r²SCAN with semicore states run on amorphous In-Zn oxide (In:Zn = 5:1), O atom (bonded to 4 In at 2.10 to 2.37 Å), defect-free, quenched sample 2 (remark: such values missed their lab check; a learned potential made the glass) finished: ¹⁷O quadrupole coupling constant (C_Q) = 2.81 MHz
HSE06 on r²SCAN geometries run on amorphous In-Ga-Zn oxide (In:Ga:Zn = 1:3:6), O atom (bonded to 4 Zn; 3.27 Å from the defect) at an O vacancy (charge +2; the missing O was bonded to 1 In, 2 Ga and 1 Zn; nearest metals Zn at 2.3 Å, In at 2.6 Å, Ga at 2.8 Å, Ga at 2.9 Å and Ga at 3.1 Å) (remark: such values missed their lab check; a learned potential made the glass; the sign means little, as η is near 1) finished: ¹⁷O quadrupole coupling constant (C_Q) = -1.51 MHz
r2SCAN meta-GGA run on amorphous In-Ga-Zn-O (In:Ga:Zn = 3:1:1), O atom (bonded to 2 In and 1 Ga; 3.62 Å from the defect) at an O vacancy holding one H (charge -1; as H on metal; the missing O was bonded to 2 In and 1 Zn; nearest metals In at 1.6 Å, In at 2.1 Å, In at 2.2 Å, Zn at 2.6 Å and Zn at 3.1 Å) (remark: such values missed their lab check; a learned potential made the glass; it may ionize in a larger cell; metals trap two of the electrons, and in HSE06 such forms are almost never as stable as charge +1) finished: ¹⁷O quadrupole coupling constant (C_Q) = 4.19 MHz, electric-field-gradient (EFG) asymmetry η = 0.55
HSE06 on r²SCAN geometries run on In-Ga-O in the amorphous phase (In:Ga at. ratio 3:1), O atom (bonded to 4 In; 3.44 Å from the defect) at an O vacancy (charge 0; the missing O was bonded to 3 In; nearest metals In at 1.8 Å, In at 2.2 Å, In at 2.3 Å, In at 2.8 Å and Ga at 3.8 Å) (remark: such values missed their lab check; a learned potential made the glass) finished: ¹⁷O quadrupole coupling constant (C_Q) = 3.67 MHz